Q: What does r²SCAN+rVV10 give for a C atom (in C5H7O2; bonded to 3 H and C; one of 2 alike) of reacted acetylacetone (enol) (split into C5H7O2 (on Zn) and H (on O)) on fluorinated ZnO(10-10) surface of wurtzite, 11.9 F per nm² (areal coverage of 0.75 per square nanometer) (remark: the surface is metastable, as it has a lower form; other products may be lower)?
A: The C–H bond length is 1.09 Å, the carbon–carbon bond length is 1.49 Å and the z coordinate relative to the highest non-hydrogen atom of the slab without adsorbate is 1.1 Å.

Q: What does r²SCAN+rVV10 give for a C atom (bonded to H and 2 C) of intact adsorbed acetylacetone (enol) on aminated m-HfO2(001) surface with bridging NH2 and bridging OH coverages of 3.8 and 3.8 nm⁻², respectively (areal coverage of 0.95 per square nanometer) (remark: the surface is metastable, as it has a lower form; at best metastable, as a reacted form is lower)?
A: The C–H bond length is 1.08 Å, the smallest bond length d(C–C) is 1.37 Å, the largest bond length d(C–C) is 1.43 Å and the z coordinate relative to the highest non-hydrogen atom of the slab without adsorbate is 2.7 Å.

Q: What does r²SCAN+rVV10 give for a C atom (in C5H5Co; bonded to H, 2 C and Co; one of 5 alike) of the adsorbed product of the step Co(C5H5)(CO)* → Co(C5H5)* + CO* (earlier: CoCp(CO)2 dissociates at its bond to CO) on clean Cu(111) surface (areal coverage of 1.14 per square nanometer) (remark: may be in another magnetic state; the product may have lower forms)?
A: The C–H bond length is 1.08 Å, the smallest bond length d(C–C) is 1.42 Å, the largest bond length d(C–C) is 1.43 Å, the C–Co bond length is 2.11 Å and the z coordinate relative to the highest non-hydrogen atom of the slab without adsorbate is 3.5 Å.

Task: estimate the r²SCAN+rVV10 result for a C atom (in C3H7O2V; bonded to H, O and 2 C) of the adsorbed product of the step O-VO(OiPr)2* + H → O-VO(OiPr)* + iPrOH (earlier: VO(OiPr)3 binds at O-H and loses OiPr as iPrOH) on hydroxylated α-cristobalite SiO2(101) (single silanols, 4.9 OH/nm²) (areal coverage of 0.61 per square nanometer) (remark: the product may have lower forms).
Answer: C–H bond length 1.10 Å, C–O bond length 1.43 Å, carbon–carbon bond length 1.52 Å and z coordinate relative to the highest non-hydrogen atom of the slab without adsorbate 2.0 Å